DFT results

compound; symmetry; theory; remark; result
Ag4LiI5; R-3m; EV93; -; electron effective mass 0.36 mₑ
W2V2CN3; Cmmm; GGA-PBEsol; -; E_f -0.47 eV/atom
Ti2MoSb; P4/mmm; GGA-PBEsol; without LO-TO splitting; highest Γ-point phonon frequency 284 cm-1
CaAg2SiS4; #121; r²SCAN; -; volume 23.0 Å^3/atom